Within rev-vdW-DF2, atomic I adsorbed on Co/Si-terminated CoSi(100) precovered with 2.6 acac per nm² (1.56 nm² cell, acac: acetylacetonate) (remark: the layer rearranges into a higher form than its reference, and a lower one may exist) is found to have a shortest bond from adsorbate I to surface Co of 2.59 Å and a shortest bond from adsorbate I to surface Si of 3.11 Å.